## Cd2Si2PAs3 [C2], P1 order with 67% unlike pairs
DFT (r2SCAN) results
energy relative to the C2 order: -0.001 meV/atom